First-principles data

According to HSE06 on r2SCAN geometries, an O atom (bonded to 2 Ga and 1 Zn; 3.62 Å from the defect) at interstitial H (charge -1; as a hydroxyl; nearest metals Zn at 2.6 Å, Zn at 2.6 Å, In at 2.7 Å, Ga at 2.8 Å and Ga at 3.1 Å) in amorphous InGaZnO$_4$ with a low mass density of 4.75 g cm⁻³ (remark: such values missed their lab check; a learned potential made the glass; metals trap two of the electrons, and in HSE06 such forms are almost never as stable as charge +1) has a nuclear quadrupole coupling constant C_Q of ¹⁷O of 5.09 MHz.

According to PBE0-D3(BJ)//ωB97X-D3(BJ), Co(SiCl$_3$)(CO)(g) dissociating to Co(SiCl$_3$)(g) and CO(g) (remark: not checked against measurements) has a ΔE$_{diss}$(0 K) of 1.50 eV.

According to RPA+rSE@PBEsol//r2SCAN+rVV10, AlMe2Cl adsorbed on Si(111), with one OH on each top Si atom (coverage 0.87 per nm², intact) (remark: not checked against measurements; an idealized termination; counts from the monomer, though the vapour can be largely dimers) has a binding energy to the surface (negative if bound) of -1.55 eV.

According to r2SCAN+rVV10, fluorinated m-HfO$_2$($\bar{1}$11) (18.3 F/nm²) with adsorbed ClF$_3$ (adsorbed without dissociation, 0.76/nm²) (remark: partly dissociated, with a bond stretched by over 18%; the surface is metastable, as it has a lower form; a bond of the surface opens) has a surface distortion energy of 0.84 eV, a molecular deformation energy on adsorption of 0.68 eV, an E$_{int}$ between the deformed adsorbate and surface of -2.54 eV, a nonlocal dispersion contribution to the adsorption energy of -0.27 eV, a ΔE$_{ZPE}$ on adsorption of 0.04 eV and a top harmonic vibrational wavenumber of the adsorbate of 752 cm-1.

According to CCSD(T)//ωB97X-D3(BJ), the gas-phase dissociative ionization e⁻ + GaH2Me → GaH2 + CH3⁺ + 2 e⁻ (remark: not checked against measurements) has a thermochemical threshold at 0 K of 13.04 eV.

At the scalar-relativistic r2SCAN level, a neutral B atom interacting with a neutral Cr atom in vacuum (collision: head-on, energy: CM frame, electronic state: lowest found) (remark: not checked against measurements) shows a r$_{min}$(E = 1 eV) of 1.409 Å, a r$_{min}$(E = 3 eV) of 1.292 Å, a r$_{min}$(E = 10 eV) of 1.098 Å, a r$_{min}$(E = 30 eV) of 0.899 Å, a r$_{min}$(E = 100 eV) of 0.688 Å and a r$_{min}$(E = 300 eV) of 0.4976 Å.

According to r2SCAN + dilute-defect thermodynamics with r2SCAN vibrations, the point defect $\mathrm{V_{Al}}$ in cubic Al$_2$La (space group Fd$\bar{3}$m, no. 227) (remark: this method missed its lab check on diffusion in compounds) has a base-10 logarithm of the equilibrium number of defects per lattice site at 400 °C in the stoichiometric compound of -10.4, a log10 of the equilibrium defect concentration per lattice site at 400 °C with 0.2 at.% excess Al of -13.5 and a log10 of the equilibrium defect concentration per lattice site at 400 °C with 0.2 at.% excess La of -6.3.

At the HSE06 level, one extra H2O molecule (intact or dissociated into two OH groups) in amorphous In-Ga-Zn-O (In:Ga:Zn = 3:1:1) (at a site beside a void where it rests at charge 0 as two hydroxyls, with O bonded to Ga at 1.89 Å, In at 2.23 Å, and O bonded to Ga at 1.97 Å, In at 2.23 Å) (remark: a learned potential made the glass; not checked against measurements, and a related check on crystals missed; one site in one model) shows a relative energy of the two-OH form (intact molecule taken as zero) of -0.27 eV.

At the r2SCAN+rVV10//rev-vdW-DF2 level, the reaction Ni(acac)* + O* → Ni* + CH3C(O)2CHC(CH3)O* on Ni(111) (acac: acetylacetonate) (remark: this method puts whole depositions too far uphill) shows a ΔE of reaction with adsorbates at infinite separation of 1.10 eV.

According to scalar-relativistic PBE0, a neutral Ru atom interacting with a neutral Au atom in vacuum (lowest state found, referenced to the free atoms) (remark: not checked against measurements) has an interatomic potential at 0.9 Å of 428.1 eV, an interatomic potential at 1 Å of 261.0 eV, an interatomic potential at 1.1 Å of 162.4 eV, an interatomic potential at 1.2 Å of 102.8 eV, an interatomic potential at 1.3 Å of 65.80 eV and an interatomic potential at 1.4 Å of 41.96 eV.

According to r2SCAN, cubic SiC (3C, F-43m) doped with 7.6×10²⁰ cm⁻³ Sb (1.56% of the C sites) (neutral dopants arranged periodically, fixed undoped r2SCAN cell, without spin-orbit interaction) (remark: not checked against measurements) has an ε$_F$ − ε$_c$ for rigid undoped-host bands at matched electron concentration of 0.421 eV and a Fermi-level DOS of the undoped crystal in the rigid-band approximation (RBA) at the same electron density n of 2.9e+21 per eV per cm³.

At the r2SCAN level, orthorhombic NiSi (space group Pnma, no. 62) (MnP structure with b < a < c, under (010) biaxial tension, equal in-plane strains, zero out-of-plane normal stress) shows an E$_{strain}$ at 0.8% biaxial strain of 0.6 meV atom⁻¹, an E$_{strain}$ at 2% biaxial strain of 3.8 meV atom⁻¹, an E$_{strain}$ at 2.5% biaxial strain of 5.9 meV atom⁻¹, an E$_{strain}$ at 2.8% biaxial strain of 7.0 meV atom⁻¹, an E$_{strain}$ at 3% biaxial strain of 8.1 meV atom⁻¹ and an E$_{strain}$ at 3.5% biaxial strain of 10.2 meV atom⁻¹.

At the CCSD(T)//PBE0-D3(BJ) level, the gas-phase reaction CH3NHCN → CH3 + NHCN (remark: the program warned about an electronic state) shows an enthalpy of reaction at 298 K of 319.6 kJ mol⁻¹.

According to r2SCAN, an O vacancy in amorphous In-Ga-Zn oxide (In:Ga:Zn = 5:1:6) (mean over O sites bonded to 1 In + 2 Zn) (remark: a learned potential made the glass; not checked against measurements) has an E − ⟨E⟩ over O sites at q = +2 of -0.18 eV.

According to DLPNO-CCSD(T)/CBS//B3LYP-D4 plus ωB97M-V/SMD solvation with no outer waters and a literature proton hydration energy, the aqueous equilibrium [Sn(OH)(H2O)5]³⁺ ⇌ [Sn(OH)2(H2O)4]²⁺ + H⁺ (remark: the same calculation in ωB97M-V/SMD missed its lab check; the method's mean absolute error on like measurements is 4.4 log units) has an acid dissociation constant (pKa) at 25 °C of -13.7.

According to r2SCAN-D4//ωB97X-D3(BJ), the gas-phase ion-pair formation e⁻ + Si(NC4H8) → Si⁻ + NC4H8⁺ (rearranged) + e⁻ (ligand: pyrrolidino) (remark: not checked against measurements) has a thermochemical threshold at 0 K of 7.60 eV.